First-principles data

the Si adatom on Pd-terminated Fe2P-type Pd2Si(10-11) (ideal cut, lowest-energy termination) was studied in r²SCAN + transition-state theory with r²SCAN vibrations (remark: this method missed its lab check on pure metals' adatoms; the vibrations may not be converged with the k-points; the crystal distorts easily, so it may depend on the cell; may be far off, as the crystal is nearly unstable; the path runs obliquely to this direction), where its log10 of the defect's own diffusion coefficient in cm²/s at 300 °C (along [010]) equals -8.3, its log10 of the surface mass-transport diffusivity δD in cm³/s at 100 °C (along [010], stoichiometric crystal) equals -30.8, its log10 of the surface mass-transport diffusivity δD in cm³/s at 300 °C (along [010], stoichiometric crystal) equals -23.7 and its log10 of the surface mass-transport diffusivity δD in cm³/s at 400 °C (along [010], stoichiometric crystal) equals -21.8. single Cu atom on freestanding pristine monolayer 1T-HfS₂ was studied in HSE06+rVV10 on r²SCAN+rVV10 geometries (remark: not checked against measurements; may not be converged), where its barrier to pass through the sheet from where it lands equals 2.79 eV. Bis(diethylamino)silane adsorbed on a full inhibitor layer of (dimethylamino)trimethylsilane (bound by SiMe3(NMe2) → SiC5H14N* + ½ H2; 2.0 per nm²) on bare Mo(110) (1.54 nm² cell) was studied in optB88-vdW//r²SCAN+rVV10 (remark: not checked against measurements), where its molecular adsorption energy (negative if bound) equals -0.78 eV. A Ga atom (bonded to 4 O; 3.78 Å from the defect) at an O vacancy holding two H (charge 0; as two H on metals; the missing O was bonded to 2 In, 1 Ga and 1 Zn; nearest metals Zn at 1.9 Å, In at 2.2 Å, Ga at 2.3 Å, In at 2.6 Å and Zn at 3.1 Å) in non-crystalline In–Ga–Zn oxide with [In]:[Ga]:[Zn] = 2:1:2 was studied in DFT-r2SCAN (remark: such values missed their lab check; a learned potential made the glass; includes a lasting rearrangement of the glass; the sign means little, as η is near 1), where its quadrupole coupling C_Q of ⁷¹Ga equals 9.6 MHz and its field-gradient asymmetry η equals 0.93. Within r²SCAN ΔSCF on r²SCAN+rVV10 geometries, an F atom (bonded to Ta, and to Al of the surface) of intact adsorbed TaF5 on amorphous Al2O3 with 7.2 OH per nm² (coverage 0.90 per nm²) (remark: its lab check passed, but had no case like this; one small patch, and a learned potential made the glass; the surface is metastable, as it has a lower form; a bond of the surface opens) is found to have a core-level F 1s binding energy (from the vacuum level of the adsorbate-free surface, calibrated to one measured line) of 690.22 eV. the Lu + Ir system (two neutral atoms in free space) (pair potential normalized to the Coulomb repulsion of the bare nuclei, lowest electronic state obtained) was studied in scalar-relativistic r²SCAN (remark: not checked against measurements), where its screening function (1 Å apart) equals 0.00337. The band of the Si-O stretch of OH bonded to Si (mixed with the motion of the slab's own bonds; the lower in wavenumber of 2 such; 5 modes per cell) on α-quartz SiO2(10-10) with 7.6 vicinal silanols per nm² (1.3 nm² cell) was studied in r²SCAN+rVV10, where its mean length of the stretching bonds equals 1.634 Å, its Cartesian force constant between the bond's two atoms (along the bond) equals 25.1 eV/Å² and its share of the named motion in the band equals 74 %. Within harmonic transition-state theory on optB88-vdW//rev-vdW-DF2, the decomposition of SiClF₂* into SiClF* and F* over Ni/Si-terminated NiSi(010) (lattice constants ordered b < a < c) (remark: the same calculation in rev-vdW-DF2 missed its lab check on barriers) is found to have a log10 of the forward rate constant in s⁻¹ (200 °C) of 8.3, a log10 of the forward rate constant in s⁻¹ (300 °C) of 9.1, a log10 of the forward rate constant in s⁻¹ (400 °C) of 9.7 and a log10 of the backward rate constant in s⁻¹ (300 °C, per site at unit coverages) of 5.3. Ga on C's site in C in Fd-3m (in its lowest form at each charge) was studied in DFT-r2SCAN, where its relaxation volume (charge -1, Fermi level at the valence band top) equals 11.0 Å³, its relaxation volume (charge -1, Fermi level at the conduction band bottom) equals 10.1 Å³, its slope of the formation energy with tensile biaxial strain in the (001) plane (charge -1, Fermi level at the valence band top) equals -550 meV/% and its slope of the formation energy with tensile strain under uniaxial stress along [110] (charge -1, Fermi level at the valence band top) equals -272 meV/%. The jump of one solute Ta atom into a neighboring Ru vacancy in Ru in P63/mmc (2.64 Å jump with fractional vector 0.33, 0.67, 0.5) was studied in DFT-PBEsol (remark: not checked against measurements), where its energy barrier equals 1.20 eV. an isolated pair of neutral H and Si atoms (lowest electronic state found, positive if the Si end is positive) was studied in scalar-relativistic r²SCAN, where its dipole moment (0.05 Å apart) equals 0.00 D, its dipole moment (0.07 Å apart) equals 0.02 D, its dipole moment (0.1 Å apart) equals 0.03 D, its dipole moment (0.125 Å apart) equals 0.02 D, its dipole moment (0.15 Å apart) equals 0.00 D and its dipole moment (0.2 Å apart) equals -0.01 D. Within r²SCAN+rVV10, Cu(111) with Sn in a quarter of its top layer (remark: the added element's arrangement is assumed) is found to have a work function of 4.60 eV. Cr on B's site in cubic BAs in F-43m was studied in DD-RSH-CAM (remark: this method missed its lab check), where its highest stable charge equals 1 e and its lowest stable charge equals -1 e. the gas-phase reaction WF6 + HOSiH2OSiH2OH → W(OSiH2OSiH2OH)F5 + HF (second reactant: a molecular model of a pair of neighbouring silanols; surface modeled: silica) was studied in ωB97X-D3(BJ), where its W-F distance (reacting bond in the first reactant) equals 1.84 Å, its W-F Mayer bond order (reacting bond in the first reactant) equals 1.09, its Hirshfeld charge on the W in the first reactant equals 0.99 e, its H-O distance (shorter reacting bond in the second reactant) equals 0.96 Å, its H-O Mayer bond order (shorter reacting bond in the second reactant) equals 0.94 and its H-O distance (longer reacting bond in the second reactant) equals 0.97 Å. Within LC-ωPBE-D3(BJ)/SMD//B3LYP-D4, Si–N bond cleavage by aqueous HF₂⁻ in the silicon nitride cluster model SiF₃-NHSi(OH)₃ (associative pathway, 3 additional explicit waters, etchant concentration 1 mol/L) (remark: this method missed its lab check) is found to have a Gibbs energy of the fourth transition state relative to the separated reactants (Si-N breaks and H transfer, 25 °C) of -30.7 kJ/mol and a Gibbs energy of the product complex relative to the separated reactants (25 °C) of -82.9 kJ/mol. Within r²SCAN+rVV10, the etch step (*N)2(*NH)SiF + CHF3(g) → (*N)2SiF2 + *NH(CHF2) (CHF3 breaking the Si-N back bond (to *NH)) on β-Si₃N₄(0001) with 6.0 × 10^14 cm⁻² NH₂ and 6.0 × 10^14 cm⁻² NH (surface area of 1.50 nm² per cell) (remark: not checked against measurements; other bonds change too) is found to have a reaction energy (from the separated reactants to the product, at the best site found) of 2.06 eV. an extra Al atom in amorphous Si2N2O (charge +3, mean over cells' lowest sites) was studied in DFT-r2SCAN (remark: this method missed its lab check; a learned potential made the glass; the guest binds to a flaw of the glass in some cells), where its distance from Al to its nearest atom equals 1.73 Å. Trichloro(cyclopentadienyl)hafnium adsorbed on a full inhibitor layer of butanethiol (bound by BuSH → C4H9* + S* + ½ H2; 2.7 per nm²), less one molecule per cell, on clean tungsten (110) surface (A = 1.48 nm² per cell) was studied in r²SCAN+rVV10 (remark: not checked against measurements), where its molecular adsorption energy (negative if bound) equals -1.85 eV. Within r²SCAN with semicore states, the 24 Ga atoms in amorphous InGaZnO4 of low density (5.53 g/cm³) (defect-free, quenched sample 1) (remark: such values missed their lab check; a learned potential made the glass) is found to have a mean size of the quadrupole coupling C_Q of ⁷¹Ga (over all) of 16.8 MHz, a mean size of the quadrupole coupling C_Q of ⁷¹Ga (over the 20 bonded to 4 O) of 16.5 MHz and a mean size of the quadrupole coupling C_Q of ⁷¹Ga (over the 4 bonded to 5 O) of 18.4 MHz. Within r²SCAN on r²SCAN+rVV10 geometries, a surface Hf atom (bonded to 6 O and H; 1.7 Å below the adsorbate-free surface's top heavy atom) beside reacted Ta(NMe2)5 (turned into C10H31N5Ta (with H from the slab, on Hf and O)) on monoclinic HfO₂(1̄11) hydroxylated to 2.3 bridged and 2.3 terminal OH groups/nm² (adsorbed at an areal density of 0.76/nm²) (remark: other products may be lower; less sure, as electrons probably drifted into a level that the hole pulls down) is found to have a Bader charge of Hf (with the core hole, counting its charge) of 2.74 e. Within DFT-r2SCAN, bulk GaAs (F-43m) in which 1.56% of the arsenic sites are occupied by sulfur (impurity density 3.4×10²⁰ cm⁻³) (neutral dopants in a periodic supercell, undoped r2SCAN lattice parameters, without SOC) (remark: not checked against measurements) is found to have a shift of the valence band edge on doping (aligned at the host's cores) of -0.036 eV, a spectral weight kept by the valence band edge of 98 %, a share of the valence band edge on S of 0.5 %, a shift of the conduction band edge on doping (aligned at the host's cores) of -0.100 eV, a spectral weight kept by the conduction band edge of 89 % and a share of the conduction band edge on S of 2.2 %. single Al atom on freestanding monolayer 1H-WSe₂ with a V_W defect was studied in r²SCAN+rVV10 (remark: not checked against measurements; the atom falls into the opening, which then holds it; leaving the opening costs more), where its barrier to pass through the sheet from where it lands (from above) equals 0.00 eV and its barrier to pass through the sheet from where it lands (from below) equals 0.00 eV. the aqueous conversion of [MoO3(H3SiO4)]⁻ (tetrahedral, singlet, ligand bound by 1 O, protonated at O ×3) to [MoO3(H3SiO4)(H2O)]⁻ (trigonal bipyramidal, singlet, ligand bound by 1 O, protonated at O ×3) (balanced by liquid water; ligand, in any protonation state: silicate) was studied in ωB97M-V/SMD//B3LYP-D4 with no outer waters (remark: not checked against measurements), where its standard Gibbs energy change at 25 °C equals 20.4 kJ/mol. the gas-phase reaction Mo(SiMe3)F5 → MoF5 + SiMe3 was studied in r²SCAN-D4//PBE0-D3(BJ) (remark: not checked against measurements), where its bond dissociation enthalpy at 298 K equals 147.5 kJ/mol.